## interstitial O near the interface of amorphous HfO2 on amorphous InGaZnO4, 1.1 Å into the amorphous InGaZnO4 from interface 1, bonded to 1 Hf + 1 O + 1 Zn at charge +2, bonded to 2 In + 1 Zn at charge -2
r2SCAN results
remark: one site in one model; a metastable level in HSE06; the glass itself may hold the carrier; includes a wider rearrangement of the stack; the defect moves or rebonds away from this site; not converged with the cell's size; the same calculation in HSE06 missed its lab check
trap energy ET − EV for the +2/+1 transition, with respect to the a-InGaZnO4 valence band: 0.49 eV
trap energy ET − EV for the +2/0 transition, with respect to the a-InGaZnO4 valence band: 0.40 eV
trap energy ET − EV for the 0/-1 transition, with respect to the a-InGaZnO4 valence band: 0.44 eV

## atomic H adsorbed on Co/Si-terminated CoSi(100) precovered with 6.8 CH3 per nm², 1.17 nm² cell
rev-vdW-DF2 results
remark: this method missed its lab check on clean surfaces
formation energy with H2(g) as the reference state: -0.26 eV
shift in adsorption energy vs. the clean surface (positive if weaker): -0.04 eV